rev-vdW-DF2 run on adsorbed IrF₆ on Ir(111) with preadsorbed Si at 7.8 atoms/nm², 1.03 nm² cell (remark: the surface itself rearranges; an adsorbed state may be short-lived; it may split as it lands) finished: net Bader charge on the adsorbate = -2.49 e, work function change on adsorption = 1.44 eV, highest harmonic wavenumber of the adsorbate = 641 cm-1
transition-state theory on r2SCAN+rVV10 run on a-HfO₂ with an OH site density of 6.7 sites/nm², tetrakis(dimethylamido)hafnium adsorbed on a full inhibitor layer of acetylacetone (enol) (bound by Hacac + OH* → C5H7O2* + H2O; 3.3 per nm²), 1.19 nm² cell, gas at 10 Pa (remark: not checked against measurements; one patch of a glass that a learned potential made; with estimated vibrations) finished: log10 of the equilibrium fractional coverage by the intact molecule, ignoring reactions (250 °C) = -9.0
LAK on r2SCAN geometries run on a-InGaZnO (In:Ga:Zn = 10:1:1), O atom (bonded to 3 In; 3.70 Å from the defect) at an O vacancy holding two H (charge +2; as one H on metal and a hydroxyl; the missing O was bonded to 2 In, 1 Ga and 1 Zn; nearest metals In at 2.1 Å, Zn at 2.2 Å, In at 2.2 Å, Ga at 2.4 Å and Ga at 3.7 Å) (remark: such values missed their lab check; a learned potential made the glass) finished: quadrupole coupling C_Q of ¹⁷O = 5.48 MHz
transition-state theory on r2SCAN+rVV10 run on Si(001)-(2×1):H surface, apart from the reacting sites, reaction GeCl4(g) → GeCl3* + Cl* (dissociative adsorption) at the two atoms of one dimer (bare Si and bare Si), 2.36 nm² cell (remark: this method missed its lab check on barriers) finished: log10 of the rate of crossing the barrier in s⁻¹ (from the gas at 1 Torr, per free site, 400 °C) = 2.4, log10 of the rate of crossing the barrier in s⁻¹ (from the gas at 1 Torr, per free site, 600 °C) = 2.3, log10 of the rate of crossing the barrier in s⁻¹ (from the gas at 1 Torr, per free site, 800 °C) = 2.3, log10 of the rate of crossing the barrier in s⁻¹ (from the gas at 1 Torr, per free site, 1000 °C) = 2.3, log10 of the rate constant of crossing the barrier in s⁻¹ (from the adsorbed state, 400 °C) = 10.7, log10 of the rate constant of crossing the barrier in s⁻¹ (from the adsorbed state, 600 °C) = 11.1
RPBE on rescaled r2SCAN geometries run on RuAl in Pm3̄m, No. 221, unsupported 2.95-nm-thick nanosheet with (110) faces, made, 14 atomic layers, with 7.9 F atoms/nm² adsorbed in an ordered layer on the top face (remark: functionals differ widely on its moments) finished: largest atomic magnetic moment = 0.00 μB
BEEF-vdW + harmonic transition-state theory on rescaled rev-vdW-DF2 geometries and vibrations run on O penetration into IrAl(110) (Al/Ir termination), 2.0 O atoms/nm², from its most stable site up to 2.15 Å deep to that 2.15 to 4.3 Å deep (remark: not checked against measurements; a whole plane shifted sideways, so it may depend on the slab's size) finished: log10 of the rate constant in s⁻¹ (200 °C) = 5.2, log10 of the rate constant in s⁻¹ (300 °C) = 6.6, log10 of the rate constant in s⁻¹ (400 °C) = 7.6
r2SCAN+rVV10 run on bare β-Si3N4(0001), gain peak (mostly the rock of CH3 bonded to C; the lower in wavenumber of 2 such) in the infrared difference spectrum (after less before, reacting groups only, field normal to the surface, 20 cm-1 line width) of the step Hf(NEtMe)4 → Hf(NEtMe)3* + NEtMe*, 1.5 nm² cell (remark: not checked against measurements; the product may have lower forms) finished: infrared intensity gained (per cell, as that of one line of the same height) = 15 km/mol
r2SCAN+rVV10 run on clean AlN(101̄0) surface, S atom (in SH; bonded to H, and to Al of the surface) of reacted H2S (split into SH (on Al) and H (on N)), coverage 1.08 per nm² (remark: other products may be lower) finished: bond length S-H = 1.35 Å, bond length S-Al (to the surface) = 2.24 Å, height above the adsorbate-free surface's top heavy atom = 2.3 Å
LAK on r2SCAN geometries run on a-InGaZnO (In:Ga:Zn = 5:1:3), O atom (bonded to 4 In; 3.70 Å from the defect) at interstitial H (charge +1; as a hydroxyl; nearest metals Zn at 2.4 Å, In at 2.6 Å, Ga at 2.6 Å, In at 2.8 Å and In at 3.1 Å) (remark: such values missed their lab check; a learned potential made the glass) finished: quadrupole coupling C_Q of ¹⁷O = -0.52 MHz
r2SCAN+rVV10 run on clean ruthenium (0001) surface, tricarbonyl(2,3-dimethylbutadiene)ruthenium adsorbed on a full inhibitor layer of (dimethylamino)trimethylsilane (bound by SiMe3(NMe2) → SiC5H14N* + ½ H2; 1.9 per nm²), less one molecule per cell,, 1.57 nm² cell finished: shortest distance from the molecule's C to the surface's Ru = 1.92 Å, height of the precursor's Ru above the undisturbed layer's top heavy atom = -2.3 Å, net Bader charge of the adsorbed molecule = -1.54 e
ωB97M-V with measured sublimation enthalpies and rev-vdW-DF2's formation energy of the solid run on reaction 2 Ni(CH2CHCH2)Cp(g) + SiH2Cl2(g) → Ni2Si(s) + 2 CpH(g) + 2 CH2CCH2(g) + 2 HCl(g) (remark: this method missed its lab check) finished: reaction enthalpy at 298 K = 0.19 eV
DFT (r2SCAN) run on amorphous form of InGaZnO₄, Ga atom (bonded to 4 O; 3.81 Å from the defect) at an O vacancy holding one H (charge +1; as H on metal; the missing O was bonded to 1 In and 2 Zn; nearest metals Zn at 2.0 Å, In at 2.1 Å, Zn at 2.3 Å, Ga at 2.8 Å and Ga at 3.0 Å) (remark: not checked against measurements; a learned potential made the glass; without the cell's charged background, about 0.2 eV higher per unit of positive charge; with the core hole its sign may differ) finished: initial-state Ga 1s binding-energy shift (relative to its element's mean in the defect-free film) = 0.43 eV, initial-state Ga 1s binding-energy shift (relative to the same atom without the defect) = 0.05 eV
transition-state theory on rev-vdW-DF2//r2SCAN+rVV10 run on OH-functionalized amorphous SiO₂ at 4.1 OH/nm², etch step (*O)SiF3 + HBr(g) → *OH + SiBrF3(g) (HBr breaking the last Si-O back bond; once the site has reacted with 2 HF), at the Si that starts bonded to F at 1.56, F at 1.57, F at 1.57 and O at 1.60 Å, whose 1.60 Å bond breaks, 1.45 nm² cell (remark: r2SCAN+rVV10 missed its lab check on barriers; a lower path may exist; one patch of a glass that a learned potential made; one site of one small amorphous model; the surface is metastable, as it has a lower form) finished: log10 of the rate of crossing the barrier in s⁻¹ (from the gas at 1 Torr, per free site, 25 °C) = -13.2, log10 of the rate of crossing the barrier in s⁻¹ (from the gas at 1 Torr, per free site, 250 °C) = -6.7, log10 of the rate of crossing the barrier in s⁻¹ (from the gas at 1 Torr, per free site, 600 °C) = -3.2, log10 of the rate constant of crossing the barrier in s⁻¹ (from the adsorbed state, 25 °C) = -8.8, log10 of the rate constant of crossing the barrier in s⁻¹ (from the adsorbed state, 250 °C) = 0.0, log10 of the rate constant of crossing the barrier in s⁻¹ (from the adsorbed state, 600 °C) = 4.6
HSE06 + Boltzmann transport with a constant mean free path run on RhGa3 in Cmcm, r2SCAN structure, axes a < c < b (remark: not checked against measurements) finished: transverse orbital magnetoresistance Δρ/ρ (averaged over three axes, with field times mean free path at 100 T nm) = 1.1 %, transverse orbital magnetoresistance Δρ/ρ (averaged over three axes, with field times mean free path at 1000 T nm) = 38 %, longitudinal orbital magnetoresistance Δρ/ρ (averaged over three axes, with field times mean free path at 100 T nm) = 0.63 %, longitudinal orbital magnetoresistance Δρ/ρ (averaged over three axes, with field times mean free path at 1000 T nm) = 16 %
r2SCAN ΔSCF on HSE06 geometries run on structural model 4 of SiO₂ on (001)-oriented Si, O atom (bonded to 2 Si at 1.63 to 1.64 Å with an angle of 138°; 3.2 Å from the defect's centre; 0.1 Å into the Si from the interface) at a Si dangling bond (backed by three Si, a centre of the Pb family) (charge 0; spin moment 1 μB; 1.3 Å into the Si from the interface) in a stack (remark: atoms' shifts narrowly missed their lab check; one small model of the interface; the mean of any spin-split line; includes this model's interface dipole) finished: core-level O 1s binding-energy shift (relative to the mean line inside the amorphous SiO2 without the defect) = -1.13 eV
PBEsol + a wind-force scattering model run on YSi in Cmcm, No. 63, jump of one matrix yttrium atom into an adjacent vacant yttrium site, 3.69 Å jump with fractional vector -0.5, -0.22, -0.5 (remark: the same calculation in r2SCAN missed its lab check; its sign is often wrong in transition metals) finished: electron-wind coefficient K, the wind's effective charge times the resistivity (negative if pushed along the electron flow) (current along the jump) = -173 μΩ cm